Calculations on the band of the antisymmetric N-H stretch of weakly hydrogen-bonded NH2 bonded to Hf and Si (one mode per cell) at the reacting site before the step N-HfCl3* + N2H4 → N-HfCl2(NHNH2)* + HCl (earlier: HfCl4 binds at N-H and loses Cl as HCl) on NH$_{2}$/NH-terminated β-Si$_{3}$N$_{4}$(0001) (6.0 NH$_{2}$ nm⁻², 6.0 NH nm⁻²) (1.5 nm² cell) with PBEsol (remark: not checked against measurements) yield an infrared intensity (per cell, field normal to the surface) of 14 km/mol.

Calculations on the band of the bend of OH bonded to Al (mixed with the Al-O stretch of O bonded to two Al and Hf; one mode per cell) at the reacting site after the step O-H* + HfCl4 → O-HfCl3* + HCl on a-Al$_{2}$O$_{3}$ surface at a coverage of 7.2 OH/nm² (1.1 nm² cell) with PBEsol (remark: not checked against measurements; one small patch, and a learned potential made the glass; other bonds also changed, which the equation doesn't show; the product may have lower forms) yield an infrared intensity (per cell, field normal to the surface) of 98 km/mol.

Calculations on the band of the Si-O stretch of OH bonded to Si (the lower in wavenumber of 2 such; one mode per cell) at the reacting site after the step Zn-O-H* + HfCl4 → Zn-O-HfCl3* + HCl (earlier: ZnMe2 binds at O-H and loses Me as CH4, then H2O replaces the grafted group's Me with OH, releasing CH4) on SiO$_{2}$(101) (α-cristobalite, 4.9 single silanols/nm²) (1.6 nm² cell) with rev-vdW-DF2 (remark: not checked against measurements; the product may have lower forms) yield an infrared intensity (per cell, field normal to the surface) of 17 km/mol.

With r²SCAN+rVV10, we obtain for the band of the umbrella of CH3 bonded to C (mixed with the bend of CH bonded to two C and Ru; C-C stretch of CH bonded to two C and Ru; one mode per cell) at the reacting site after the step O-H* + Ru(EtCp)(dmpd) → O-Ru(EtCp)* + Hdmpd (dmpd = 2,4-dimethylpentadienyl) on hydroxylated ($\bar{1}$11) surface of monoclinic HfO$_{2}$ with 2.3 terminal OH/nm² and 2.3 bridging OH/nm² (1.3 nm² cell) (remark: not checked against measurements; the product may have lower forms) an infrared intensity (per cell, field normal to the surface) of 0.5 km/mol.

Calculations on the band of the umbrella of CH3 bonded to Si (3 modes per cell) at the reacting site after the step SiMe3(NMe2) → SiMe3* + NMe2* on bare (110) facet of GaAs (1.4 nm² cell) with PBEsol (remark: not checked against measurements; the product may have lower forms) yield an infrared intensity (per cell, field normal to the surface) of 8.8 km/mol.

With rev-vdW-DF2, we obtain for the band of the bend of CH bonded to two C and two Mo (mixed with the C-C stretch of CH bonded to two C and two Mo; C-C stretch of CH bonded to two C and Mo; the 5th highest in wavenumber of 7 such; one mode per cell) at the reacting site before the step C5H5* + H* → CpH (earlier: CpH dissociates at a bond to H) on Mo(110) with no preadsorbed species (1.1 nm² cell) (remark: not checked against measurements) an infrared intensity (per cell, field normal to the surface) of 3.4 km/mol.

With rev-vdW-DF2, we obtain for the band of the antisymmetric deformation of CH3 bonded to C (2 modes per cell) at the reacting site before the step O-H* + O-ZnEt* → (O)2Zn* + C2H6 (earlier: ZnEt2 binds at O-H and loses Et as C2H6) on a-InGaZnO$_{4}$ surface at a coverage of 6.9 OH/nm² (1.2 nm² cell) (remark: not checked against measurements; one small patch, and a learned potential made the glass) an infrared intensity (per cell, field normal to the surface) of 1.2 km/mol.

Calculations on the band of the C-H stretch of CH2 bonded to C and N (the 3rd highest in wavenumber of 4 such; one mode per cell) at the reacting site after the step Si-H* + Hf(NEt2)4 → Si-Hf(NEt2)3* + HNEt2 on (2×1)-reconstructed Si(100) surface with each dimer atom capped by a single H (1.2 nm² cell) with PBEsol (remark: not checked against measurements; the product may have lower forms; rough, from few k-points) yield an infrared intensity (per cell, summed over both in-plane directions) of 55 km/mol.

With rev-vdW-DF2, we obtain for the band of the rock of BH2 bonded to two Ge (mixed with the bend of GeH bonded to B and two Ge; one mode per cell) at the reacting site after the step BH3(g) → BH2* + H* (at the two atoms of one dimer (bare Ge and bare Ge)) on bare Ge(001) slab with the (2×1) reconstruction (2.6 nm² cell) (remark: not checked against measurements; other bonds also changed, which the equation doesn't show; the product may have lower forms) an infrared intensity (per cell, field normal to the surface) of 0.0 km/mol.

Calculations on the band of the symmetric N-C stretch of CH3 bonded to N (mixed with the motion of the slab's own bonds; 4 modes per cell) at the reacting site after the step C-H* + Hf(NMe2)4 → C-Hf(NMe2)3* + HNMe2 on (111)-oriented diamond with hydrogen termination (one H per topmost C) (0.9 nm² cell) with r²SCAN+rVV10 (remark: not checked against measurements; the product may have lower forms; less sure, as it couples to atoms that were held) yield an infrared intensity (per cell, field normal to the surface) of 20 km/mol.

Calculations on the band of the Hf-O stretch of O bonded to Hf and two La (one mode per cell) at the reacting site after the step HfCl4 → HfCl3* + Cl* on clean hexagonal La$_{2}$O$_{3}$(0001) (1.2 nm² cell) with PBEsol (remark: not checked against measurements; other bonds also changed, which the equation doesn't show; the product may have lower forms) yield an infrared intensity (per cell, field normal to the surface) of 100 km/mol.

Calculations on the band of the rock of CH3 bonded to Si and W (mixed with the rock of CH3 bonded to Si; the higher in wavenumber of 2 such; one mode per cell) at the reacting site after the step SiMe3(NMe2) → SiMe3* + NMe2* on W(110) with no preadsorbed species (1.1 nm² cell) with r²SCAN+rVV10 (remark: not checked against measurements; the product may have lower forms) yield an infrared intensity (per cell, field normal to the surface) of 23 km/mol.

Calculations on the band of the skeletal bend at Ti bonded to three N and three O (mixed with the motion of the slab's own bonds; 4 modes per cell) on TiN(111) with the next N layer sites fully taken by O and one third of the O capped with H (0.9 nm² cell) with rev-vdW-DF2 (remark: not checked against measurements; an idealized termination; less sure, as it couples to atoms that were held) yield an infrared intensity (per cell, field normal to the surface) of 0.0 km/mol.

With PBEsol, we obtain for the band of the Hf-N stretch of NH bonded to Al and Hf (one mode per cell) at the reacting site after the step N-H* + N-Hf(NH2)3* → (N)2Hf(NH2)2* + NH3 (earlier: HfCl4 binds at N-H and loses Cl as HCl, then NH3 replaces the grafted group's Cl with NH2, releasing HCl (three times)) on AlN(10$\bar{1}$0) passivated with one NH$_{2}$ group on every outermost Al and one H atom on every outermost N (0.9 nm² cell) (remark: not checked against measurements; the product may have lower forms; less sure, as it couples to atoms that were held; rough, from few k-points) an infrared intensity (per cell, summed over both in-plane directions) of 35 km/mol.

Calculations on the band of the Si-H stretch of SiH bonded to three C (5 modes per cell) at the reacting site before the step Si-H* + Hf(NMe2)4 → Si-Hf(NMe2)3* + HNMe2 on 4H-SiC(0001) with one Si–H bond at every outermost Si atom (1.0 nm² cell) with PBEsol (remark: not checked against measurements) yield an infrared intensity (per cell, field normal to the surface) of 62 km/mol.

With r²SCAN+rVV10, we obtain for the band of the C-C stretch of CH bonded to two C and Pt (mixed with the bend of CH bonded to two C and Pt; the 3rd highest in wavenumber of 4 such; one mode per cell) at the reacting site after the step Pt(MeCp)Me3 → C9H15Pt* + H* (Pt(MeCp)Me3 dissociates at a C-H bond of the ring's methyl) on Ru(0001), with a quarter layer of O in hcp hollows (2×2) (1.0 nm² cell) (remark: not checked against measurements; the product may have lower forms) an infrared intensity (per cell, field normal to the surface) of 0.0 km/mol.

Calculations on the band of the skeletal bend at CH bonded to two C and Ir (mixed with the symmetric Ir-C stretch of CH bonded to two C and Ir; the 4th highest in wavenumber of 4 such; 2 modes per cell) at the reacting site after the step RuCp2 → Ru(C5H5)* + C5H5* on bare Ir(111) (1.0 nm² cell) with rev-vdW-DF2 (remark: not checked against measurements; the product may have lower forms) yield an infrared intensity (per cell, field normal to the surface) of 0.0 km/mol.

With rev-vdW-DF2, we obtain for the band of the umbrella of CH3 bonded to Si (3 modes per cell) at the reacting site after the step SiMe3(NMe2) → SiMe3* + NMe2* on bare Al(111) (1.1 nm² cell) (remark: not checked against measurements; the product may have lower forms) an infrared intensity (per cell, field normal to the surface) of 0.5 km/mol.

With PBEsol, we obtain for the band of the umbrella of CH3 bonded to Si (3 modes per cell) at the reacting site after the step S-H* + SiMe3(NMe2) → S-SiMe3* + HNMe2 on zinc-blende ZnS(110) with 1 ML of H$_{2}$S (one per surface Zn), one-third dissociated into SH and H (1.2 nm² cell) (remark: not checked against measurements; the product may have lower forms) an infrared intensity (per cell, field normal to the surface) of 9.7 km/mol.